{"formula": "InAu4Pd", "sg": "C2/m", "case": "(100)-oriented surface, 8.7 Å film", "xc": "r2SCAN meta-GGA", "mean NN distance [Å]": 2.802, "distance between the top and bottom atomic planes of the slab [Å]": 7.087, "shortest interatomic contact [Å]": 2.774}